Simulation summary

With r2SCAN+rVV10, we obtain for the reaction B-C + HF → B-F + H-C of one molecule with one B-C bond in Si$_{28}$B$_{24}$N$_{54}$C$_{8}$H$_{10}$ model of amorphous SiBCN with 8 at.% hydrogen (at one 1.59 Å bond picked for a low transition state, with the attacked B bonded to 2 N and 1 C, and the leaving C to 3 B and 1 Si at angles of 99°, 116° and 126° to the bond, at the transition state) (remark: the glass is a bond-switching model) a Bader charge of the attacked B of 2.18 e, a Bader charge of the leaving C of -2.47 e, a Bader charge of the molecule's F of -0.75 e and a Bader charge of the transferred H of 0.50 e.